Q: What does HSE06 ΔSCF on r²SCAN+rVV10 geometries give for a surface Hf atom (bonded to 6 O, and to Cl of the adsorbate; 1.6 Å below the adsorbate-free surface's top heavy atom; one of 2 alike) beside intact adsorbed TaCl5 on hydroxylated m-HfO2(-111) slab with 2.3 singly coordinated and 2.3 bridge-bonded OH groups per nm² of surface (at a coverage of 0.76/nm²) (remark: its lab check passed, but had no case like this; a bond of the surface opens; less sure for a transition metal in a compound)?
A: The EB(Hf 4f7/2) − EB(substrate Hf 4f7/2) is 0.23 eV.